According to DFT-PBEsol, the (11-20) surface of CsRbCd2P2 (space group P-3m1) (11.0 Å film) has an electron affinity of 2.83 eV.
According to DFT-HSE06, a (100)-oriented InAlN$_{2}$ surface (space group No. 33) (8.6 Å thin film) has an electron affinity of 3.76 eV.
At the DFT-PBEsol level, a (100)-oriented Hg$_{2}$ZnSTe$_{2}$ surface (space group No. 119) (8.7 Å thin film) shows an electron affinity of 4.40 eV.
At the DFT-HSE06 level, the (11-20) surface of CsICl6 (space group R-3m) (5.0 Å film) shows an electron affinity of 4.67 eV.